First-principles data

According to LAK + Landauer transport, the (101) twin in C54-TiSi$_2$ (a-axis shortest, c-axis longest) (remark: the same calculation in r2SCAN missed its lab check on pure metals' clean boundaries) has a RA of 0.935 fΩ m², a mean reflection coefficient for electrons of 37.7 % and a Landauer conductance per unit area of 0.4032 ×10¹⁵ S/m². According to r2SCAN + Landauer transport, the Σ79 (10 7 3)[-111] symmetric tilt grain boundary in bcc Mo (remark: this method missed its lab check; may not be converged) has a RA of 0.780 fΩ m², a mean reflection coefficient for electrons of 48.1 % and a Landauer conductance per unit area of 0.6163 ×10¹⁵ S/m². According to PBEsol + Landauer transport, the asymmetric 78° grain boundary (1 -2 4)/(-1 0 1) in FeB-type TiSi (remark: the same calculation in r2SCAN missed its lab check on pure metals' clean boundaries; a lower structure may exist) has a RA of 6.45 fΩ m², an average electron reflection coefficient, incident from the (1 $\bar{2}$ 4) grain of 62.1 %, an average electron reflection coefficient, incident from the ($\bar{1}$ 0 1) grain of 61.7 % and a Landauer conductance per unit area of 0.09593 ×10¹⁵ S/m². According to r2SCAN + Landauer transport, the Σ85 (13 1 0)[001] symmetric tilt grain boundary in bcc W (remark: this method missed its lab check; may not be converged) has a RA of 0.399 fΩ m², a mean reflection coefficient for electrons of 26.0 % and a Landauer conductance per unit area of 0.6529 ×10¹⁵ S/m².